Simulation summary

Q: What does ωB97M-V//ωB97X-D3(BJ) give for the gas-phase ion-pair formation e⁻ + Li(Me-amd) → Li⁺ + Me-amd⁻ + e⁻ (Me-amd: N,N'-dimethylacetamidinato) (remark: not checked against measurements)?
A: The thermodynamic threshold (T = 0 K) is 7.47 eV.

Q: What does PBEsol (partly with r2SCAN force constants) + T-matrix and Boltzmann transport give for P on N's site in wurtzite AlN (P63mc) (charge +1, 1 unpaired electron, no free-carrier scattering, 1e20 defects/cm³, averaged over directions) (remark: the same calculation in r2SCAN missed its lab check on dopants that give free carriers; the defect's scattering is probably a little low; leaves out scattering by the defect's spin or reorientation; sensitive to a small gap between the defect's levels)?
A: The lattice thermal conductivity κL at 200 K is 118 W/(m K), the lattice thermal conductivity κL at 400 K is 77.7 W/(m K) and the lattice thermal conductivity κL at 600 K is 59.1 W/(m K).